Simulation summary

* MgRh2Zn2Ga2 in R-3m: DFT-r2SCAN permittivity at 633 nm (ε1) 1.4, permittivity at 633 nm (ε2) 13
* Ti2TaRh in P4/mmm: DFT-r2SCAN permittivity at 633 nm (ε1) -3.2, permittivity at 633 nm (ε2) 21
* Nb3Sb in Pm-3n: DFT-r2SCAN permittivity at 633 nm (ε1) 5.8, permittivity at 633 nm (ε2) 27
* Zn2InGa in Cmcm: DFT-r2SCAN permittivity at 633 nm (ε1) -42, permittivity at 633 nm (ε2) 29
* Ba2AuSb2 in C2/m: r2SCAN+rVV10 permittivity at 633 nm (ε1) 9.1, permittivity at 633 nm (ε2) 16
* Fe5Pt4Au in P4/mmm: DFT-r2SCAN permittivity at 633 nm (ε1) 0.06, permittivity at 633 nm (ε2) 26
* TiCrRhZn in F-43m: DFT-r2SCAN permittivity at 633 nm (ε1) 3.6, permittivity at 633 nm (ε2) 27
* FeCoAlGe in F-43m: DFT-r2SCAN permittivity at 633 nm (ε1) 0.51, permittivity at 633 nm (ε2) 21
* Ru2Al3 in I4/mmm: DFT-r2SCAN permittivity at 633 nm (ε1) 9.3, permittivity at 633 nm (ε2) 13
* Ba2CaAlSn2 in Ibam: DFT-r2SCAN permittivity at 633 nm (ε1) 13, permittivity at 633 nm (ε2) 17
* ScZnSb2 in Cm: DFT-r2SCAN permittivity at 633 nm (ε1) -1.0, permittivity at 633 nm (ε2) 22
* Sr2CaZn3Sn4 in P-4m2: DFT-r2SCAN permittivity at 633 nm (ε1) -0.25, permittivity at 633 nm (ε2) 23
* Ca2Mg2GeSi in P-6m2: DFT-r2SCAN permittivity at 633 nm (ε1) 13, permittivity at 633 nm (ε2) 45
* SrNi3Rh4O12 in Im-3: r2SCAN+U permittivity at 633 nm (ε1) 8.0, permittivity at 633 nm (ε2) 6.3
* La3Cu4Ga4 in Immm: DFT-r2SCAN permittivity at 633 nm (ε1) -6.0, permittivity at 633 nm (ε2) 11
* MgZr2Pd3 in P-3m1: DFT-r2SCAN permittivity at 633 nm (ε1) -2.8, permittivity at 633 nm (ε2) 10
* Au4Zn5 in C2/m: DFT-r2SCAN permittivity at 633 nm (ε1) -20, permittivity at 633 nm (ε2) 16
* YSc3 in P63/mmc: DFT-r2SCAN permittivity at 633 nm (ε1) 0.68, permittivity at 633 nm (ε2) 20
* Ni2RhCu in P4/mmm: DFT-r2SCAN permittivity at 633 nm (ε1) -19, permittivity at 633 nm (ε2) 23
* Sc3ZrCu4 in P4/mmm: DFT-r2SCAN permittivity at 633 nm (ε1) -2.6, permittivity at 633 nm (ε2) 9.1
* Sr3Ni2Sb4 in C2/m: r2SCAN+rVV10 permittivity at 633 nm (ε1) 1.7, permittivity at 633 nm (ε2) 14
* WPt2Ge3 in Pmc21: DFT-r2SCAN permittivity at 633 nm (ε1) 12, permittivity at 633 nm (ε2) 21
* PtSnSb in P2_1/c: DFT-r2SCAN permittivity at 633 nm (ε1) 12, permittivity at 633 nm (ε2) 20
* Cu3Ag2Zn4 in C2/m: DFT-r2SCAN permittivity at 633 nm (ε1) -12, permittivity at 633 nm (ε2) 5.4